formula & symmetry & case & theory & remark & result \\
\hline
Mg₂ZrSO₃ & Cm & - & DFT (LDA) & doubtful & hole conductivity effective mass (directional harmonic mean) 0.748 m_0 \\
YBaCuFeO5 & P4mm & - & DFT-PBEsol & not the ground state & magnetic moment 0.48 Bohr magnetons per atom \\
BaAu3In & I4mm & - & rev-vdW-DF2 & - & N(E) within ~0.2 eV of EF 0.398 states/eV per atom \\
Ti₆PdPt & Pm-3 & - & EAM (force field) & - & atomic volume 17.4 Å^3/atom \\
Zr₂Zn₂GaGe & P-6m2 & - & DFT-r2SCAN & - & density 7.400 g/cm^3; mean nearest-neighbour distance 2.602 Å; cell length a 4.213 Å; c-axis lattice parameter 6.651 Å; avg. NN distance at the Ge site (3 neighbors) 2.432 Å \\
V₂MoCu & Fm-3m & - & DFT-r2SCAN & doubtful & Fermi velocity averaged over the Fermi surface 2.372 10⁵ m/s \\
NiAsSe & Pmn2₁ & - & DFT (LDA) & - & N(E) within ~0.2 eV of EF 0.519 states/eV per atom \\
Ca₂La₂Rh & P4/mmm & - & r²SCAN+rVV10 & - & atomic volume 36.5 Å^3/atom \\
K₂OsO₂Br₄ & I4/mmm & - & MACE-MPA-0+D3(BJ) (machine-learned potential) & - & atomic volume 28.0 Å^3/atom \\
BaBiS₃ & Imma & - & MS2 & doubtful: it includes the strain energy of another functional's geometry & formation energy -0.98 eV atom⁻¹ \\
CaHe₂TiF₆ & Fm-3m & - & DFT-r2SCAN & - & min. optical phonon freq. at Γ (imag. as negative) 48.81 cm-1; average electronic part of the relative permittivity 2.090; static refractive index n(0) averaged over directions 1.446; Δn (ne − no) 0.000 \\
SrHg₂In₂ & I4/mmm & - & DFT-PBEsol & - & formation energy -0.41 eV atom⁻¹ \\
ordered In₀.₈Ga₀.₂As₀.₂P₀.₈ & Imm2 & - & PET-OMat-S (machine-learned potential) & - & θD^el 294.6 K \\
Cs₄KNaAt₆ & C2/m & - & DFT-r2SCAN & - & formation energy -1.73 eV atom⁻¹ \\
ScCu₃Al₂O₆ & P-3m1 & - & AK13 & - & average electron effective mass 0.76 m_0 \\
CdPt₂Si₂ & C2/m & fixed MgPt₂Si₂ cell & DFT (LDA) & - & N(E) within ~0.2 eV of EF 0.331 states/eV per atom \\
AgAl₅ & P4/mmm & - & DFT-HSE06 & - & atomic volume 16.5 Å^3/atom \\
ordered Ga₀.₇₅Al₀.₂₅P₀.₂₅As₀.₇₅ & R3m & biaxially strained by +2.4% in the (11-20) plane, cell otherwise fixed & DFT-PBEsol & - & E_strained − E_unstrained 13.54 meV atom⁻¹; average in-plane stress (tensile positive) 3.888 GPa \\
Hg2SeTe & Pmmn & on the lattice of Sn2SeTe & DFT (LDA) & doubtful & N(E) within ~0.2 eV of EF 0.630 states/eV per atom \\
Cs₂NaInBr₃Cl₃ & Fmm2 & - & r²SCAN+D3(BJ) & - & atomic volume 31.5 Å^3/atom \\
KHgF & P4/nmm & - & DFT-HSE06 & doubtful: it relaxed to a cell whose proportions differ from the given one's by over 8% & formation energy -1.80 eV atom⁻¹ \\
Na₂MnSnS₄ & I-4 & fixed Na₂MnSnSe₄ cell & DFT-HSE06 & doubtful: it relaxed to a cell whose proportions differ from the given one's by over 8% & maximum local spin moment 4.551 μB \\
Pb₃SnSe₃Te & R3m & - & PET-OMat-S (machine-learned potential) & - & atomic volume 30.7 Å^3/atom \\
Al4P2AsSb & Pmm2 & - & PET-MAD-S 1.6 (machine-learned potential) & - & formation energy -0.54 eV atom⁻¹ \\